When a neutral boron interstitial ($\mathrm{B_{i}}$) in NbCrN in P4/nmm (24-atom cell) is calculated with HSE12, the density of states within about 0.4 eV of the Fermi level is 0.232 states/eV per atom. When Ti2Mn3Si in P63/mmc is calculated with hybrid DFT (HSE06) (remark: doubtful: it includes the strain energy of another functional's geometry), the energy of formation is 0.43 eV/atom. When BaNi$_3$(11-20) in R-3m (4.1 Å film) is calculated with DFT (LDA), the net moment is 0.32 μB/atom. We ran hybrid DFT (HSE06) on BaLa$_3$(110) in P4/mmm (10.5 Å film) and found that its computed band gap is 0.00 eV. We ran DFT (r2SCAN) on a neutral platinum-site vacancy ($\mathrm{V_{Pt}}$) in Sr$_6$RhPt in P-31c (32-atom cell, from the pure elements) and found that its defect formation energy is 1.98 eV. When BaCuSn(110) in C2/m (12.4 Å film) is calculated with DFT-PBEsol, the density of states within about 0.2 eV of the Fermi level is 0.613 states/eV per atom. When a silicon-for-indium substitution ($\mathrm{Si_{In}}$) (site 8 of 8) in Mg$_2$In$_4$Ga in P1 (1 in 16) is calculated with MACE-MPA-0 (machine-learned potential), the substitution energy is 0.73 eV. We ran DFT (r2SCAN) on the neutral bismuth self-interstitial ($\mathrm{Bi_{i}}$) in Bi in P6$_3$/mmc (32-atom cell, from the pure elements) and found that its defect formation energy is 0.77 eV.